Task: estimate the PBEsol ΔSCF on r²SCAN+rVV10 geometries result for a surface O atom (bonded to Si, and to Mo of the adsorbate; 0.1 Å above the adsorbate-free surface's top heavy atom) beside reacted Mo(NtBu)2(NMe2)2 (turned into C12H31MoN4 (with H from the slab, on O)) on Si(100)-(2×1), with one OH and one H on each dimer, and every OH on the same side of the row (coverage 0.42 per nm²) (remark: its lab check passed, but had no case like this; the surface is metastable, as it has a lower form; other products may be lower).
Answer: core-level O 1s binding energy (from the vacuum level of the adsorbate-free surface, calibrated to one measured line) 534.79 eV

Task: estimate the RPBE + harmonic transition-state theory on rescaled rev-vdW-DF2 geometries and vibrations result for near-surface diffusion of atomic C into the Mo(100) slab (C coverage 1.3 × 10¹⁴ cm⁻², on-surface → subsurface (to 2.15 Å depth), lowest-energy site for each) (remark: the same calculation in rev-vdW-DF2 missed its lab check).
Answer: log10 of the rate constant in s⁻¹ (200 °C) -28.3, log10 of the rate constant in s⁻¹ (300 °C) -21.0 and log10 of the rate constant in s⁻¹ (400 °C) -16.0

Q: What does hybrid DFT (HSE06) give for V_O defect in the interface region of SiO2 on Si(110) (2.6 Å into the amorphous SiO2 from interface 1, total charge 0, reaction: Si-Si + H2 → Si-H + H-Si) (remark: one path at one site in one model; may include a change elsewhere in the stack; not checked against measurements)?
A: The energy of the initial state relative to the neutral site alone and H2 in the gas is 0.11 eV, the energy of the transition state relative to the neutral site alone and H2 in the gas is 2.28 eV and the energy of the final state relative to the neutral site alone and H2 in the gas is -0.69 eV.

Q: What does r²SCAN+rVV10 give for a top Al atom (originally bonded to 6 F) carrying 3 H (the surface has 3 F fewer) on 6-coordinate surface site on α-AlF3(01-12) (A = 1.92 nm² per surface cell)?
A: The Bader charge of the Al atom is 2.50 e, the total Bader charge of the ligands is -2.27 e, the outward displacement of the Al atom is 0.05 Å, the length of the Al atom's shortest bond to the surface is 1.85 Å and the number of the Al atom's remaining bonds to the surface is 3.

Task: estimate the r²SCAN+rVV10 result for an orthorhombic (Pca2_1) Hf0.5Zr0.5O2(001) ferroelectric capacitor with Mo(110) electrodes at zero bias (8 cation planes thick, ordered alloy, bcc Mo strained to fit the film, abrupt single-domain model, polarization counted from cubic fluorite, with Nb in place of the metal of the electrode's first plane at its top interface, polarized toward the top interface, planes counted from the interface that the polarization points away from) (remark: not checked against measurements).
Answer: density of states at the Fermi level in cation plane 1 0.089 per eV per cation, density of states at the Fermi level in cation plane 2 0.0054 per eV per cation, density of states at the Fermi level in cation plane 3 0.00029 per eV per cation, density of states at the Fermi level in cation plane 4 3.1e-05 per eV per cation, density of states at the Fermi level in cation plane 5 0.00010 per eV per cation and density of states at the Fermi level in cation plane 6 0.0012 per eV per cation

Q: What does DFT (r2SCAN) give for K replacing Al in AlN (total magnetic moment 1 μB for q = -1 and 0 μB for q = -2)?
A: The mass-weighted displacement ΔQ between the charge states (-1/-2) is 1.82 amu^½ Å and the largest displacement of an atom between the charge states (-1/-2) is 0.20 Å.

Q: What does PBEsol on r²SCAN+rVV10 geometries give for a vacuum-separated ZrO2 (001) slab containing 6 cation layers and constructed from the monoclinic structure (space group P21/c) (2×1 cell, bare faces, 2 gallium in place of zirconium and 1 oxygen vacancy per 54 Å² cell, dopants in the first cation layer from the surface) (remark: the same calculation in r2SCAN+rVV10 missed its lab check; the doped film is only metastable with the dopants in the middle)?
A: The segregation energy from the film's middle (negative if favorable) is -0.872 eV per Ga.

Q: What does RPBE give for fcc Cu Σ5 (310)[001] symmetric tilt GB with N on an interstitial site (nitrogen at an areal density of one atom per 0.20 nm² of interface, tensile loading normal to the interface at 0 K, no transverse strain allowed, 40-site bicrystal with a minimum width of 3.6 Å and interfaces 12 Å apart) (remark: not checked against measurements; usually a few % past an instability)?
A: The ideal tensile strength (the highest normal stress) is 9.4 GPa.

Q: What does HSE06 on r²SCAN geometries give for an O atom (bonded to 1 In and 2 Zn; to 1 In and 3 Zn without the defect; 2.73 Å from the defect) at an O vacancy holding two H (charge 0; as two H on metals; the missing O was bonded to 4 Zn; nearest metals Zn at 1.7 Å, Zn at 2.0 Å, Zn at 2.1 Å, Zn at 2.6 Å and In at 3.1 Å) in amorphous In-Zn oxide (In:Zn = 1:5) (remark: such values missed their lab check; a learned potential made the glass)?
A: The quadrupole coupling C_Q of ¹⁷O is 4.98 MHz.

Q: What does r²SCAN+rVV10//rev-vdW-DF2 give for the bond-breaking step CH3CH(CH3)OH* → CH3CH(CH3)O* + hydrogen adatom on iridium (111) with a preadsorbed PF3 density of 2.9 nm⁻² (lateral cell area: 1.03 nm²) (remark: the same calculation in rev-vdW-DF2 missed its lab check on clean surfaces' barriers)?
A: The activation barrier from the adsorbed reactant is 0.78 eV and the energy of the transition state less that on the clean surface, both relative to the gas is -0.01 eV.

Q: What does DFT (r2SCAN) give for TaN (space group P-62m, hexagonal) (ε structure, uniaxial tensile stress in the [2-1-10] direction)?
A: The lowest phonon frequency (over a small supercell's wavevectors without the translations, negative if imaginary, at 17.5% tensile strain) is 2.30 THz.

Task: estimate the HSE06 ΔSCF on r²SCAN+rVV10 geometries result for a C atom (in C9H23HfN3; bonded to 3 H and N; C-N 1.45 Å; one of 2 alike) of the adsorbed product of the step O-Hf(NEtMe)3* + H → O-Hf(NEtMe)2(NMeCHMe)* + H2 (earlier: Hf(NEtMe)4 binds at O-H and loses NEtMe as HNEtMe) on (101)-oriented α-cristobalite SiO2 with a single-silanol surface concentration of 4.9 × 10¹⁴ cm⁻² (surface concentration Γ = 0.61 nm⁻²) (remark: not checked against measurements; the product may have lower forms).
Answer: core-level C 1s binding-energy shift (relative to C bonded to 3 H and N in gaseous Hf(NEtMe)4, a mean over 4 such atoms) -0.20 eV

Q: What does r²SCAN ΔSCF give for a Zn atom (neighbours O at 1.88, 1.91 and 2.03 Å; nearest metal Ga at 3.14 Å; 2.59 Å from the defect) at an O vacancy (charge +2; the missing O was bonded to 2 Ga and 1 Zn; nearest metals Ga at 2.1 Å, Ga at 2.5 Å, Zn at 2.6 Å, Ga at 2.9 Å and Ga at 3.3 Å) in a-Ga-Zn-O (cation ratio Ga:Zn = 5:1) (remark: not checked against measurements; a learned potential made the glass; includes a lasting rearrangement of the glass; without the cell's charged background, about 0.2 eV higher per unit of positive charge)?
A: The core-level Zn 2p binding-energy shift (relative to its element's mean in the defect-free film) is 0.79 eV.

Task: estimate the DFT (r2SCAN) result for a complex of Ge replacing Y and Hf replacing Y in cubic Y2O3 (space group Ia-3, cubic) (0 charge state, at the Y site coordinated by 6 O (2.28 Å) and the one coordinated by 6 O (2.25–2.33 Å)) (remark: such values missed their lab check).
Answer: initial-state O 1s binding-energy shift from the perfect crystal (one atom 1.6 Å from the defect's centre, the lower in value of 2 sorts there) -0.23 eV, initial-state O 1s binding-energy shift from the perfect crystal (one atom 1.6 Å from the defect's centre, the higher in value of 2 sorts there) -0.14 eV, initial-state O 1s binding-energy shift from the perfect crystal (one atom 2.6 Å from the defect's centre) 0.39 eV, initial-state O 1s binding-energy shift from the perfect crystal (one atom 3.0 Å from the defect's centre) 0.07 eV, initial-state O 1s binding-energy shift from the perfect crystal (one atom 3.1 Å from the defect's centre) 0.18 eV and initial-state O 1s binding-energy shift from the perfect crystal (one atom 3.3 Å from the defect's centre) -0.63 eV

Task: estimate the DFT (r2SCAN) result for vacancy-mediated migration of Rh in TiTaN2 (space group I41/amd, tetragonal) (ordered alloy, substitutional on the N site, paired with a N vacancy).
Answer: Bader charge of Rh (at the transition state) -1.25 e, magnetic moment of Rh (at the transition state) 0 μB, relaxation volume (at the transition state) 17.0 Å³, shortest Rh-N distance (at the transition state) 2.11 Å, shortest Rh-Ti distance (at the transition state) 2.29 Å and shortest Rh-Ta distance (at the transition state) 2.39 Å

Q: What does RPBE ΔSCF on r²SCAN+rVV10 geometries give for a C atom (bonded to H and 2 C, and to 2 Ta of the surface; C-C 1.50 Å, C-surface Ta 2.37 to 2.45 Å) of intact adsorbed pyridine on clean Ta(110) (surface concentration Γ = 0.81 nm⁻²) (remark: not checked against measurements)?
A: The core-level C 1s binding-energy shift (relative to C bonded to H and 2 C in gaseous pyridine, 1.39 and 1.39 Å from its heavy neighbours, after adding the adsorbate-free surface's work function) is -1.75 eV.

Q: What does r²SCAN+rVV10 give for barium-doped Hf0.5Zr0.5O2 in the polar Pca2_1 phase, Ba on 6.25% of cation sites with compensating V_O on 3.12% of O sites ((001) film, 0% epitaxial strain, one Hf15Zr15Ba2O62 SQS supercell)?
A: The mean Bader charge of Ba is 1.53 e, the mean Bader charge of Hf is 2.72 e, the mean Bader charge of Zr is 2.67 e and the mean Bader charge of O is -1.35 e.

Q: What does r²SCAN on HSE06 geometries give for Tc replacing Al in corundum (Al2O3) (charge +3, spin 1/2, about C1 symmetry, nucleus: Al with 6 O at 1.84 to 1.95 Å, 3.35 Å from the atom with the most spin) (remark: the isotropic part lacks core polarization)?
A: The isotropic ²⁷Al hyperfine coupling a is 9.94 MHz and the axial ²⁷Al hyperfine coupling b (A∥ = a + 2b) is 1.59 MHz.

Q: What does r²SCAN with HSE06 band edges give for a Mo interstitial defect in alpha-quartz GeO2 (remark: a lower state may be missing; less sure for a partly filled d or f shell; the host's gap may be too narrow)?
A: The transition level below conduction band (+1/0) is 1.24 eV.

Task: estimate the ωB97M-V//ωB97X-D3(BJ) result for the gas-phase protolysis TaH2Br3 + H2 → TaH3Br2 + HBr (remark: this method missed its lab check on activation energies; the saddle lies below the separated products).
Answer: activation enthalpy at 298 K (from separated reactants, singlet path) 128.7 kJ/mol

Task: estimate the optB88-vdW//rev-vdW-DF2 result for Al(CH3)2ClI* → Al(CH3)2I* + Cl* on Al/Cu-terminated η2-CuAl(001) (axes b < c < a) (remark: the same calculation in rev-vdW-DF2 missed its lab check).
Answer: activation barrier from the adsorbed reactant 0.65 eV

Task: estimate the DFT-PBEsol result for perovskite SrTiO3:Ba,Zr (2 Ba_Sr + 2 Zr_Ti per 8 f.u.) (Cc (No. 9), one stress-free SQS cell, pseudocubic setting with a ≤ b ≤ c) (remark: not checked against measurements; the cell is polar, so this may be a frozen ferroelectric's response; omits the quantum motion that keeps real SrTiO3 non-polar; includes local shifts around the defects).
Answer: ionic polarization from formal charges 20.3 μC/cm²

Q: What does DFT-PBEsol give for a single Co atom adsorbed at an A-type, square-microfaceted step of Re(0001) (remark: functionals disagree on its spin)?
A: The energy at the step's foot relative to the terrace is -1.005 eV.

Task: estimate the hybrid DFT (HSE06) result for a complex of S replacing O and Ta replacing Hf in monoclinic HfO2 (charge -1, spin 1, on the O site with 3 Hf at a mean 2.08 Å, about C1 symmetry, nucleus: Hf with 7 O at 2.06 to 2.25 Å, 3.32 Å from the atom with the most spin) (remark: hardly checked against measurements for such a metal; the isotropic part lacks core polarization).
Answer: isotropic ¹⁷⁷Hf hyperfine coupling a 5.45 MHz and axial ¹⁷⁷Hf hyperfine coupling b (A∥ = a + 2b) -0.12 MHz